Calculated properties

Within binary-encounter-Bethe (BEB) theory on G0W0 levels//ωB97X-D3(BJ), gaseous YEt2(OH) (name: diethyl(hydroxo)yttrium) (remark: not checked against measurements) is found to have an electron-impact ionization rate constant (Maxwellian EEDF, T_e = 2 eV) of 1.1e-15 m³/s, an electron-impact ionization rate constant (Maxwellian EEDF, T_e = 3 eV) of 6.6e-15 m³/s, an electron-impact ionization rate constant (Maxwellian EEDF, T_e = 5 eV) of 3.5e-14 m³/s and an electron-impact ionization rate constant (Maxwellian EEDF, T_e = 10 eV) of 1.6e-13 m³/s.
An O atom (bonded to 3 In; 3.05 Å from the defect) at an O vacancy (charge +2; the missing O was bonded to 4 In; nearest metals In at 2.1 Å, In at 2.1 Å, In at 2.6 Å, In at 3.0 Å and In at 3.5 Å) in In2O3 in the amorphous state was studied in HSE06 on r²SCAN geometries (remark: such values missed their lab check; a learned potential made the glass), where its NQCC C_Q for ¹⁷O equals 6.27 MHz.
Vanadium replacing Ti in rutile titanium(IV) oxide (P4_2/mnm, No. 136) (charge -1, spin 1, about D2h symmetry, nucleus: Ti with 6 O at 1.92 to 2.02 Å, 3.54 Å from the atom with the most spin, mean of 4 alike) was studied in DD-PBE0 on HSE06 geometries (remark: hardly checked against measurements for such a metal), where its A_iso(⁴⁷Ti) equals -0.70 MHz and its dipolar hyperfine constant T for ⁴⁷Ti (A∥ = a_iso + 2T) equals -0.22 MHz.
Within RPBE at r²SCAN's lattice, the (Cl_Se + H_i) complex in sphalerite zinc monoselenide (charge 0, C2v symmetry, local vibrational mode: the highest of 4, an asymmetric Zn-H-Zn stretch) (remark: rough, as the stretch pulls hard on its neighbours) is found to have a harmonic frequency calculated in the 64-atom host supercell with one k-point of 1608 1/cm.